Task: estimate the DFT (r2SCAN) result for diffusion of the Si self-interstitial along the Σ3 (112)[1-10] symmetric tilt grain boundary in fluorite CoSi2 (remark: not checked against measurements; the defect's lowest form includes an antisite, and might come apart).
Answer: segregation energy referenced to the identical defect in bulk CoSi2 (negative values favor segregation) 0.10 eV

Task: estimate the DFT (r2SCAN) result for diffusion of the Si vacancy along the coincidence interface of Si-terminated CoSi2(111) with Si-terminated 3C-SiC(111) (9:13 supercell match, relative rotation 13.9°, with the strain (1.5% and 1.5%) applied to SiC) (remark: this method missed its lab check; an idealized interface).
Answer: segregation energy referenced to the identical defect in bulk CoSi2 (negative values favor segregation) -0.70 eV

Q: What does RPBE give for diffusion of the Si vacancy along the coincidence interface of Si-terminated CoSi2(111) with bcc Ta(110) (heterointerface cell of 5:8 surface cells at 24.7°, Ta lattice strained to fit by 0.5% and -1.5%) (remark: the same calculation in r2SCAN missed its lab check; an idealized interface)?
A: The segregation energy referenced to the identical defect in bulk CoSi2 (negative values favor segregation) is -1.19 eV.

Task: estimate the DFT (PBEsol) result for diffusion of the pair of substitutional Cl and a vacancy on Co sites along the coincidence interface of Si-terminated CoSi2(111) with β-Si3N4(0001) (4:1 supercell match, relative rotation 0°, with the strain (-1.2% and -1.2%) applied to Si3N4) (remark: the same calculation in r2SCAN missed its lab check; an idealized interface; depends on the coverage, as the cell is narrow).
Answer: segregation energy referenced to the identical defect in bulk CoSi2 (negative values favor segregation) -1.27 eV